Simulation summary

With DFT-r2SCAN, we obtain for the TaPd12 (310) surface (space group Im-3, No. 204) an electron work function of 4.93 eV.
Calculations on the (211) surface of Nb4WReB4 (space group P4/m) with DFT-r2SCAN yield an electron work function of 4.16 eV.
With DFT-r2SCAN, we obtain for the (001) surface of CaYNiGa3 (space group P-4m2) (no spin) an electron work function of 2.54 eV.
With DFT-r2SCAN, we obtain for the L21 Pd2MnAl (221) surface an electron work function of 4.19 eV.
With DFT-r2SCAN, we obtain for the (111) surface of YRu2B2 (space group Fddd) an electron work function of 3.42 eV.
Calculations on the KWO3 (310) surface (space group Pm-3m, No. 221) with r²SCAN+rVV10 yield an electron work function of 3.31 eV.
With DFT-r2SCAN, we obtain for the BaYS2 (0001) surface (space group R-3m, No. 166) an electron work function of 2.60 eV.
Calculations on the ThHf2ZrN4 (01-18) surface (space group R-3m, No. 166) with DFT-r2SCAN yield an electron work function of 2.22 eV.
Calculations on the (110) surface of Zr4BN (space group Cmmm) with DFT-r2SCAN yield an electron work function of 4.28 eV.
Calculations on the Th4Ge3Bi (01-15) surface (space group R-3m, No. 166) with r²SCAN+rVV10 yield an electron work function of 3.79 eV.
With DFT-r2SCAN, we obtain for the Sc3TeS (10-2) surface (space group P21/m, No. 11) an electron work function of 3.07 eV.
Calculations on the (013) surface of Co2Ge (space group Pnma) with DFT-r2SCAN yield an electron work function of 4.67 eV.
Calculations on the RhPtAs (110) surface (space group Fm-3m, No. 225) with r²SCAN+rVV10 yield an electron work function of 4.93 eV.
Calculations on the Zr2RhB6 (311) surface (space group Pbam, No. 55) with DFT-r2SCAN yield an electron work function of 4.28 eV.
Calculations on the (11-2) surface of Ta10C9 (space group C2/m) with DFT-r2SCAN yield an electron work function of 3.56 eV.
With DFT-r2SCAN, we obtain for the YB4 (211) surface (space group P4/mbm, No. 127) an electron work function of 4.28 eV. In experiments on YB4 (phase not stated), the work function is 3.45 eV (1890 K, effective work function, approximate, thermionic emission).
With RPBE, we obtain for the eta2-CuAl (31-3) surface an electron work function of 4.46 eV.
Calculations on the HfCu3 (30-31) surface (space group P63/mmc, No. 194) with DFT-r2SCAN yield an electron work function of 4.20 eV.
With DFT-r2SCAN, we obtain for the TaNb2C2 (01-15) surface (space group R-3m, No. 166) an electron work function of 4.05 eV.
With r²SCAN+rVV10, we obtain for the KSrRh3PtBi4 (011) surface (space group P-1, No. 2) an electron work function of 3.86 eV.
With DFT-r2SCAN, we obtain for the Sc2W5B7 (151) surface (space group Cmcm, No. 63) an electron work function of 4.39 eV.
With DFT-r2SCAN, we obtain for the ErPt3Ga2 (10-14) surface (space group P63/mmc, No. 194) an electron work function of 4.29 eV.
With DFT-r2SCAN, we obtain for the (102) surface of NaCu2Si2 (space group I4/mmm) an electron work function of 3.72 eV.
With r²SCAN+rVV10, we obtain for the Nb3Te2 (001) surface (space group I4/mmm, No. 139) an electron work function of 3.90 eV.
Calculations on the NiTe3 (100) surface (space group C2/m, No. 12) (NSP calculation) with r²SCAN+rVV10 yield an electron work function of 4.76 eV.
With DFT-r2SCAN, we obtain for the (211) surface of FeB-type TiSi (space group Pnma) an electron work function of 4.07 eV.
With r²SCAN+rVV10, we obtain for the Y2Al2Si2As (0001) surface (space group R-3m, No. 166) an electron work function of 4.09 eV.
Calculations on the RaLaYSnOS (001) surface (space group P4/nmm, No. 129) with r²SCAN+rVV10 yield an electron work function of 1.76 eV.
Calculations on the ZrZnPb (10-11) surface (space group P63/mmc, No. 194) with DFT-r2SCAN yield an electron work function of 4.33 eV.
With DFT-r2SCAN, we obtain for the HfZr2Ni2 (10-1) surface (space group C2/m, No. 12) (NSP calculation) an electron work function of 3.22 eV.
With DFT-r2SCAN, we obtain for the HfTi2AlC2 (10-10) surface (space group P63/mmc, No. 194) an electron work function of 3.79 eV.
Calculations on the Ti3Si (10-10) surface (space group P63/mmc, No. 194) with DFT-r2SCAN yield an electron work function of 4.00 eV.